DFT results

| Compound | Symmetry | System | Functional | Remark | Result |
|---|---|---|---|---|---|
| TiGeO4 | I4_1/amd | same cell size and shape as ZrGeO4 | PBEsol | - | compression modulus 106 GPa |
| ordered PbS0.125Se0.875 | P-6m2 | - | MS1 | - | calculated band gap 1.30 eV |
| perovskite rubidium calcium hydride | - | - | LDA | - | hole effective mass m_h* harmonically averaged over directions 1.400 mₑ |
| Ca4HgSe5 | R-3m | - | MACE-MPA-0 (machine-learned potential) | without LO-TO splitting | ω_max(Γ) 249 1/cm |